Simulation summary

* cubic potassium tin triiodide, on the lattice of RbSnI3: GW (G₀W₀@PBE) computed band gap 0.86 eV
* cubic Y4P2Te3 (#215): SCAN (remark: doubtful: it includes the strain energy of another functional's geometry) formation enthalpy -0.96 eV atom⁻¹